r2SCAN+U predicts that brownmillerite-type GaMnCa2O5 (Ima2) has a magnetic moment of 0.44 μ_B/atom.

r2SCAN meta-GGA gives EuAl2Te4 (I422) a magnetic moment of 0.00 μ_B/atom.

r2SCAN meta-GGA predicts that Sr2Pt9Au8 (R-3m) has a magnetic moment of 0.00 μ_B/atom.

r2SCAN meta-GGA predicts that Pt2Ni3Th (P6/mmm) has a magnetic moment of 0.25 μ_B/atom.

r2SCAN+U+rVV10 gives rubidium trichloromanganate (RbMnCl3) (Pnma) a magnetic moment of 0.00 μ_B/atom.

r2SCAN+rVV10 predicts that Hg3CsCl5 (I4mm) has a magnetic moment of 0.00 μ_B/atom.

r2SCAN+rVV10 predicts that AlRh(BO3)2 (R-3) has a magnetic moment of 0.00 μ_B/atom.

r2SCAN meta-GGA predicts that IrTaBa2Se6 (P-3m1) has a magnetic moment of 0.00 μ_B/atom.

r2SCAN+U predicts that FeCo2Sr3O8 (Pmc2_1) has a magnetic moment of 0.00 μ_B/atom.

r2SCAN meta-GGA predicts that Hf4CoP (Fdd2) has a magnetic moment of 0.00 μ_B/atom.

r2SCAN+rVV10 predicts that ruthenium tetraphosphide (RuP4) (P4_12_12) has a magnetic moment of 0.00 μ_B/atom.

r2SCAN+rVV10 predicts that Cs2NaAu3As2 (R-3m) has a magnetic moment of 0.00 μ_B/atom.